* RuAl(110) (clean surface), surface Ru atom (bonded to 6 Al and 4 Ru, and to C and O of the adsorbate; 0.1 Å above the adsorbate-free surface's top heavy atom) beside intact adsorbed acetic acid, 1.00 nm⁻² coverage: r²SCAN+rVV10 shortest bond length Ru-Al 2.54 Å, longest bond length Ru-Al 2.73 Å, shortest bond length Ru-Ru 2.90 Å, longest bond length Ru-Ru 3.05 Å, bond length Ru-C (to the adsorbate) 2.09 Å, bond length Ru-O (to the adsorbate) 2.21 Å